Calculated properties

r2SCAN+rVV10 predicts that SrPbBr3Cl (Pmm2, No. 25) (remark: doubtful: the cell and its end members may not have kept one structure) has an excess enthalpy over a mechanical mixture of P4/mmm SrPbCl4 and P4/mmm SrPbBr4 of 7.183 meV atom⁻¹.
HSE06 hybrid DFT predicts that SrPbBrCl3 (Pmm2) (remark: doubtful: it includes the strain energy of another functional's geometry) has an excess enthalpy over a mechanical mixture of P4/mmm SrPbCl4 and P4/mmm SrPbBr4 of 8.771 meV atom⁻¹.